Calculated properties

At the PET-OMat-S (machine-learned potential) level, intermetallic FePtNi2 (space group No. 51) shows a modulus of rigidity (Hill average) of 92.86 GPa, an E_Hill of 236.2 GPa, a ν (Hill average) of 0.272, an isotropic aggregate V_P of 4.907 km/s, a v_t (polycrystal) of 2.747 km/s and a Debye temperature Θ_D from the average sound velocity of 393.0 K.

According to MACE-MPA-0+D3(BJ) (machine-learned potential), titanium platinum sulfide (TiPtS4) (space group No. 10) has a modulus of rigidity (Hill average) of 20.87 GPa, an E_Hill of 53.25 GPa and a ν (Hill average) of 0.276.

According to DFT (PBE), zinc oxide (ZnO) (space group No. 166) (lattice fixed to that of NiO) has a modulus of rigidity (Hill average) of 88.14 GPa, an E_Hill of 237.5 GPa, an elastic stiffness coefficient c11 of 375.0 GPa, an elastic stiffness coefficient c13 of 204.6 GPa, an elastic stiffness coefficient c33 of 365.0 GPa and an elastic stiffness coefficient c44 of 92.60 GPa. Experimentally, unstrained ZnO (P63mc) has a Young's modulus of 125 GPa (polycrystal, 298 K). Experimentally, unstrained ZnO (wurtzite, P63mc) has a shear modulus of 45 GPa.

According to MACE-MPA-0+D3(BJ) (machine-learned potential), barium strontium titanium oxide (Ba2SrTi3O9) (space group No. 156) has a modulus of rigidity (Hill average) of 67.24 GPa, an E_Hill of 171.4 GPa, an elastic stiffness coefficient c11 of 272.4 GPa, an elastic stiffness coefficient c12 of 80.52 GPa, an elastic stiffness coefficient c13 of 46.37 GPa and an elastic stiffness coefficient c33 of 253.2 GPa.

According to DFT-LDA, face-centered cubic Cu (remark: doubtful) has a modulus of rigidity (Hill average) of 65.66 GPa, an E_Hill of 177.4 GPa, an elastic stiffness coefficient c11 of 243.2 GPa, an elastic stiffness coefficient c12 of 175.8 GPa, an elastic stiffness coefficient c44 of 102.4 GPa and a ν (Hill average) of 0.351. As measured, it has a shear modulus of 48.3 GPa (293 K, isotropic aggregate), a Young's modulus of 117 GPa (hard temper), a C11 of 170 GPa (fcc, single crystal, 298 K), a C12 of 121.4 GPa (cubic, single crystal, 298 K), a C44 of 75.4 GPa (single crystal, 298 K, adiabatic) and a Poisson's ratio of 0.35 (annealed).

At the SevenNet-l3i5 (machine-learned potential) level, HgMn2SeTe2 (space group No. 156) (remark: not the ground state) shows a modulus of rigidity (Hill average) of 11.30 GPa, an E_Hill of 31.05 GPa, an elastic stiffness coefficient c11 of 58.12 GPa, an elastic stiffness coefficient c12 of 35.51 GPa, an elastic stiffness coefficient c13 of 28.41 GPa and an elastic stiffness coefficient c33 of 68.04 GPa.

At the EAM (force field) level, intermetallic CuAl3 (space group No. 123) shows a modulus of rigidity (Hill average) of 34.69 GPa, an E_Hill of 92.79 GPa, a total-energy difference E − E_C2/m of 17.40 meV atom⁻¹, a ν (Hill average) of 0.338, an isotropic aggregate V_P of 6.054 km/s and a v_t (polycrystal) of 2.998 km/s.

According to PET-OMat-S (machine-learned potential), RbPbBr3 (space group Pm-3m) (at 2 GPa) has a modulus of rigidity (Hill average) of 8.41 GPa, an E_Hill of 22.88 GPa, an elastic stiffness coefficient c11 of 62.84 GPa, an elastic stiffness coefficient c12 of 9.44 GPa, an elastic stiffness coefficient c44 of 2.85 GPa and a ν (Hill average) of 0.360.

According to MEAM (force field), Mn (space group No. 229) (remark: not the ground state) has a modulus of rigidity (Hill average) of 39.73 GPa, an E_Hill of 108.7 GPa, an elastic stiffness coefficient c11 of 153.6 GPa, an elastic stiffness coefficient c12 of 127.9 GPa and an elastic stiffness coefficient c44 of 80.75 GPa. Experiment gives Mn (I-43m) a shear modulus of 76.52 GPa (298 K) and a Young's modulus of 201 GPa (293 K).

At the MACE-MPA-0 (machine-learned potential) level, NaAu3S2 (space group Fd-3m) (remark: doubtful: the cell is unstable against strain in DFT) shows a modulus of rigidity (Hill average) of 0.98 GPa, an E_Hill of 2.92 GPa, an elastic stiffness coefficient c11 of 31.04 GPa, an elastic stiffness coefficient c12 of 29.49 GPa, an elastic stiffness coefficient c44 of 1.15 GPa and a ν (Hill average) of 0.484.

According to PET-OMAD-S+D3(BJ) (machine-learned potential), indium gallium selenide (In3GaSe4) (space group No. 156) has a modulus of rigidity (Hill average) of 13.40 GPa, an E_Hill of 35.78 GPa, an elastic stiffness coefficient c11 of 72.68 GPa, an elastic stiffness coefficient c12 of 28.40 GPa, an elastic stiffness coefficient c13 of 17.54 GPa and an elastic stiffness coefficient c33 of 57.17 GPa.

At the MACE-MPA-0 (machine-learned potential) level, Sc4C3N (space group No. 221) shows a modulus of rigidity (Hill average) of 77.09 GPa, an E_Hill of 198.3 GPa, an elastic stiffness coefficient c11 of 280.8 GPa, an elastic stiffness coefficient c12 of 91.37 GPa and an elastic stiffness coefficient c44 of 67.17 GPa.

According to EAM (force field), intermetallic Fe3Pt4Ni5 (space group No. 38) has a modulus of rigidity (Hill average) of 52.36 GPa and an E_Hill of 143.9 GPa.

At the non-SCC DFTB (tight binding) level, α-quartz SiO2 (space group No. 154) shows a modulus of rigidity (Hill average) of 35.06 GPa, an E_Hill of 71.42 GPa and a total-energy difference E − E_P41212 of -1.77 meV atom⁻¹. As measured, SiO2 (P3221) has a shear modulus of 29.47 GPa (quartz, single crystal, effective shear modulus of the quartz crystal microbalance plate, not an isotropic average) and a Young's modulus of 76 GPa (quartz, single crystal, whisker, tensile along whisker axis).

According to SevenNet-0 (machine-learned potential), indium aluminum antimonide (In5AlSb6) (space group No. 8) has a modulus of rigidity (Hill average) of 12.72 GPa, an E_Hill of 34.44 GPa, a ν (Hill average) of 0.353, a H_V (empirical estimate) of 1.921 GPa, an isotropic aggregate V_P of 3.286 km/s and a v_t (polycrystal) of 1.564 km/s.

At the SevenNet-0+D3(BJ) (machine-learned potential) level, sodium tantalum niobium oxide (Na2TaNbO6) (space group No. 146) shows a modulus of rigidity (Hill average) of 56.43 GPa, an E_Hill of 146.8 GPa, an elastic stiffness coefficient c11 of 217.1 GPa, an elastic stiffness coefficient c12 of 80.48 GPa, an elastic stiffness coefficient c13 of 79.80 GPa and an elastic stiffness coefficient c33 of 192.5 GPa.

According to PET-MAD-S 1.6 (machine-learned potential), cadmium lead phosphide (CdPbP2) (space group No. 160) has a modulus of rigidity (Hill average) of 21.33 GPa, an E_Hill of 56.50 GPa, an elastic stiffness coefficient c11 of 89.60 GPa, an elastic stiffness coefficient c12 of 45.36 GPa, an elastic stiffness coefficient c13 of 30.30 GPa and an elastic stiffness coefficient c33 of 92.64 GPa.

At the SevenNet-l3i5 (machine-learned potential) level, InScO3 (space group R32) shows a modulus of rigidity (Hill average) of 64.42 GPa, an E_Hill of 170.8 GPa, an elastic stiffness coefficient c11 of 268.0 GPa, an elastic stiffness coefficient c12 of 141.1 GPa, an elastic stiffness coefficient c13 of 111.9 GPa and an elastic stiffness coefficient c33 of 219.3 GPa.

According to PET-OMAD-S (machine-learned potential), cadmium mercury zinc sulfide (CdHgZn6S8) (space group No. 156) has a modulus of rigidity (Hill average) of 27.26 GPa, an E_Hill of 72.38 GPa, an elastic stiffness coefficient c11 of 105.3 GPa, an elastic stiffness coefficient c12 of 53.17 GPa, an elastic stiffness coefficient c13 of 44.70 GPa and an elastic stiffness coefficient c33 of 136.8 GPa.

At the PET-OMat-S (machine-learned potential) level, intermetallic AgCuAu2Sn2 (space group No. 63) shows a modulus of rigidity (Hill average) of 19.88 GPa, an E_Hill of 55.35 GPa, a ν (Hill average) of 0.392, an isotropic aggregate V_P of 3.167 km/s, a v_t (polycrystal) of 1.334 km/s and a Debye temperature Θ_D from the average sound velocity of 165.8 K.

According to r2SCAN meta-GGA, Al3As2Sb (space group No. 156) has a modulus of rigidity (Hill average) of 39.77 GPa, an E_Hill of 99.32 GPa, an elastic stiffness coefficient c11 of 124.1 GPa, an elastic stiffness coefficient c12 of 37.56 GPa and an elastic stiffness coefficient c13 of 32.62 GPa.

According to SevenNet-l3i5 (machine-learned potential), yttrium scandium gallium nitride (YSc4GaN6) (space group No. 5) has a modulus of rigidity (Hill average) of 113.9 GPa and an E_Hill of 285.8 GPa.

According to PET-OMAD-S (machine-learned potential), WSi3O8 (space group No. 65) has a modulus of rigidity (Hill average) of 159.5 GPa, an E_Hill of 401.2 GPa, a ν (Hill average) of 0.258, an isotropic aggregate V_P of 8.837 km/s, a v_t (polycrystal) of 5.048 km/s and a Debye temperature Θ_D from the average sound velocity of 810.3 K.

At the MACE-MPA-0 (machine-learned potential) level, intermetallic CoPd3Cu2Sn6 (space group No. 164) shows a modulus of rigidity (Hill average) of 27.40 GPa, an E_Hill of 74.53 GPa, an elastic stiffness coefficient c11 of 113.4 GPa, an elastic stiffness coefficient c12 of 84.09 GPa, an elastic stiffness coefficient c13 of 64.02 GPa and an elastic stiffness coefficient c33 of 148.6 GPa.

According to PET-OMat-S (machine-learned potential), scandium indium gallium nitride (Sc3InGaN5) (space group No. 8) has a modulus of rigidity (Hill average) of 108.7 GPa, an E_Hill of 272.2 GPa, a ν (Hill average) of 0.252, an isotropic aggregate V_P of 7.646 km/s, a v_t (polycrystal) of 4.401 km/s and a Debye temperature Θ_D from the average sound velocity of 644.1 K.

According to DFT (PBEsol), In3P2Sb (space group P3m1) has a modulus of rigidity (Hill average) of 25.71 GPa, an E_Hill of 66.84 GPa, an elastic stiffness coefficient c11 of 91.94 GPa, an elastic stiffness coefficient c12 of 40.32 GPa, an elastic stiffness coefficient c13 of 31.30 GPa and an elastic stiffness coefficient c33 of 111.2 GPa.

According to SevenNet-0 (machine-learned potential), Ge2Si3C3Sn2 (space group No. 160) has a modulus of rigidity (Hill average) of 12.80 GPa, an E_Hill of 36.66 GPa, an elastic stiffness coefficient c11 of 143.1 GPa, an elastic stiffness coefficient c12 of 71.33 GPa, an elastic stiffness coefficient c13 of 57.83 GPa and an elastic stiffness coefficient c33 of 147.2 GPa.

At the MACE-MPA-0 (machine-learned potential) level, yttrium aluminum cobalt oxide (Y2AlCoO6) (space group No. 187) (remark: not the ground state) shows a modulus of rigidity (Hill average) of 61.62 GPa, an E_Hill of 163.6 GPa, an elastic stiffness coefficient c11 of 209.1 GPa, an elastic stiffness coefficient c12 of 115.0 GPa, an elastic stiffness coefficient c13 of 138.1 GPa and an elastic stiffness coefficient c33 of 228.8 GPa.

According to SevenNet-l3i5 (machine-learned potential), intermetallic CoCuIn2 (space group No. 123) (remark: not the ground state; doubtful: it relaxed to a cell whose proportions differ from the given one's by over 8%) has a modulus of rigidity (Hill average) of 14.23 GPa, an E_Hill of 40.87 GPa, an elastic stiffness coefficient c11 of 126.2 GPa, an elastic stiffness coefficient c12 of 116.8 GPa, an elastic stiffness coefficient c13 of 98.19 GPa and an elastic stiffness coefficient c33 of 107.6 GPa.

At the PET-OMAD-S (machine-learned potential) level, B2NP (space group No. 156) shows a modulus of rigidity (Hill average) of 161.5 GPa, an E_Hill of 386.9 GPa, an elastic stiffness coefficient c11 of 378.6 GPa, an elastic stiffness coefficient c12 of 83.33 GPa, an elastic stiffness coefficient c13 of 108.9 GPa and an elastic stiffness coefficient c33 of 618.4 GPa.

According to PET-OMat-S (machine-learned potential), intermetallic Pd2AuIn2 (space group No. 156) has a modulus of rigidity (Hill average) of 21.66 GPa, an E_Hill of 60.29 GPa, an elastic stiffness coefficient c11 of 121.7 GPa, an elastic stiffness coefficient c12 of 78.99 GPa, an elastic stiffness coefficient c13 of 67.52 GPa and an elastic stiffness coefficient c33 of 171.6 GPa.

According to MACE-MPA-0 (machine-learned potential), NaLiMn2O4 (space group P2/m) has a modulus of rigidity (Hill average) of 59.54 GPa, an E_Hill of 150.0 GPa, a ν (Hill average) of 0.260, an isotropic aggregate V_P of 6.812 km/s, a v_t (polycrystal) of 3.880 km/s and a Debye temperature Θ_D from the average sound velocity of 582.7 K.